Calculated properties

When orthorhombic palladium monogermanide is calculated with DFT-PBEsol, the formation energy is -0.51 eV atom⁻¹. When 15R-SiC [R3m] is calculated with DFT (r2SCAN), the a-axis length is 3.078 Å, the lattice constant c is 37.77 Å, the theoretical density is 3.222 g cm⁻³, the average nearest-neighbor distance is 1.885 Å, the minimum first-shell coordination distance d<sub>min</sub> of C is 1.884 Å and the maximum distance from C to its first-shell neighbors is 1.894 Å. Experimentally, it has a = 3.073, c = 37.7 Å (15R) and a density of 3.21 g/cm³ (15R). When Al2 Bi1 O8 Ta1 [#3] is calculated with WC (remark: doubtful: it includes the strain energy of another functional's geometry), the formation energy is -2.35 eV atom⁻¹. When GaAl2P2N [Imm2] is calculated with DFT-PBEsol (remark: doubtful), the average electronic part of the relative permittivity is 9.471. When Ba3 Co2 Mo1 O9 [#194] is calculated with DFT (r2SCAN), the largest single-site spin moment (m<sub>max</sub>) is 0.000 μ_B. When CdZnSe2 [R3m] (+4.5% biaxial strain in the (0001) plane, other dimensions held) is calculated with Stillinger-Weber (force field), the energy difference ΔE with respect to the unstrained lattice is 46.05 meV atom⁻¹ and the average in-plane normal stress (+ tensile, − compressive) is 6.041 GPa. We ran DFT-PBE on O6 Si2 Ti1 [#5] and found that its a-axis length is 9.473 Å, its lattice parameter b is 5.050 Å, its lattice constant c is 5.764 Å, its theoretical density is 2.410 g cm⁻³, its average nearest-neighbor distance is 1.653 Å and its conventional unit cell angle β is 91.17 degrees. We ran DFT-PBE on Ag1 Co1 Cu1 [#156] and found that its formation energy is 0.29 eV atom⁻¹.